Computed values

DD-r2SCAN run on wurtzite AlN, complex formed by a Be atom occupying an Al lattice site and a Ca atom occupying an Al lattice site (BeAl–CaAl), most stable configuration of each charge state (remark: not checked against measurements) finished: relaxation volume in charge state -1 with the Fermi level at the valence band maximum = 7.5 Å^3, relaxation volume in charge state -1 with the Fermi level at the conduction band minimum = 0.5 Å^3, change in formation energy per unit tensile biaxial strain in the (001) plane for charge state -1 with the Fermi level at the valence band maximum = -287 meV/%, lowest slope of formation energy vs. tensile strain among defect orientations, uniaxial stress along [100], charge -1, Fermi level at the valence band maximum = -116 meV/%, upper limit over orientations of the formation energy vs. tensile strain slope, uniaxial stress along [100], charge -1, Fermi energy at the valence band edge = -92 meV/%
r2SCAN run on wurtzite GaN in P63mc, Be on Ga's site next to Cd on Ga's site, in its lowest form at each charge (remark: not checked against measurements) finished: relaxation volume in charge state -1 with the Fermi level at the valence band maximum = 1.1 Å^3, relaxation volume in charge state -1 with the Fermi level at the conduction band minimum = -4.6 Å^3, change in formation energy per unit tensile biaxial strain in the (001) plane for charge state -1 with the Fermi level at the valence band maximum = 28 meV/%, lowest slope of formation energy vs. tensile strain among defect orientations, uniaxial stress along [100], charge -1, Fermi level at the valence band maximum = -12 meV/%, upper limit over orientations of the formation energy vs. tensile strain slope, uniaxial stress along [100], charge -1, Fermi energy at the valence band edge = 21 meV/%
r2SCAN run on 4H-CSi, complex formed by an Al atom occupying a Si lattice site and a C self-interstitial (Al(Si)–C(i)), most stable configuration of each charge state (remark: not checked against measurements) finished: relaxation volume in charge state +1 with the Fermi level at the valence band maximum = 14.1 Å^3, relaxation volume in charge state +1 with the Fermi level at the conduction band minimum = 14.5 Å^3, change in formation energy per unit tensile biaxial strain in the (001) plane for charge state +1 with the Fermi level at the valence band maximum = -317 meV/%, lowest slope of formation energy vs. tensile strain among defect orientations, uniaxial stress along [100], charge +1, Fermi level at the valence band maximum = -129 meV/%, upper limit over orientations of the formation energy vs. tensile strain slope, uniaxial stress along [100], charge +1, Fermi energy at the valence band edge = -125 meV/%
DD-r2SCAN run on corundum (Al2O3), complex formed by a Si atom occupying an Al lattice site and an Y atom occupying an Al lattice site (SiAl–YAl), most stable configuration of each charge state (remark: not checked against measurements) finished: relaxation volume in charge state +1 with the Fermi level at the valence band maximum = 9.6 Å^3, relaxation volume in charge state +1 with the Fermi level at the conduction band minimum = 17.6 Å^3, change in formation energy per unit tensile biaxial strain in the (001) plane for charge state +1 with the Fermi level at the valence band maximum = -291 meV/%, dE_f/dε (uniaxial stress ∥ [100], tensile ε > 0, q = +1, EF = E_VBM) = -103 meV/%